{"formula": "missing O atom near the interface of a GeO2 film on Ge(001)", "case": "0.6 Å into the amorphous GeO2 from interface 1, total charge 0, reaction: Ge-Ge + H2O → Ge-OH + H-Ge", "xc": "r2SCAN meta-GGA", "remark": "one path at one site in one model; an end point may not be fully relaxed; may include a change elsewhere in the stack; the path dips below its start; not checked against measurements", "forward barrier height [eV]": 0.53, "reaction energy [eV]": -0.47}
{"formula": "vacant O site near the boundary between non-crystalline Al2O3 and non-crystalline In3GaZn2O8", "case": "2.4 Å into the amorphous In3GaZn2O8 from interface 2, total charge +1, reaction: H in the O vacancy → the vacancy + H on a nearby anion", "xc": "r2SCAN meta-GGA", "remark": "one path at one site in one model; may include a change elsewhere in the stack; an end point may not be fully relaxed; not checked against measurements", "forward barrier height [eV]": 0.91, "reverse barrier [eV]": 1.05, "reaction energy [eV]": -0.15}
{"formula": "regular hafnium-oxygen bond near the interface of amorphous HfO2 on amorphous InGa3Zn2O8", "case": "1.6 Å into the amorphous HfO2 from interface 2, total charge 0, reaction: Hf-O + H2 → Hf-H + H-O", "xc": "HSE06 hybrid DFT", "remark": "one path at one site in one model; not checked against measurements", "forward barrier height [eV]": 0.85, "reverse barrier [eV]": 0.35, "reaction energy [eV]": 0.50}
{"formula": "vacant O site near the boundary between non-crystalline Al2O3 and non-crystalline InGaZn4O7", "case": "1.4 Å into the amorphous InGaZn4O7 from interface 2, total charge 0, reaction: the O vacancy + H2 → 2 H on its cations", "xc": "HISS", "remark": "one path at one site in one model; the reactants have a lower arrangement; not checked against measurements", "forward barrier height [eV]": 0.45, "reaction energy [eV]": -1.04}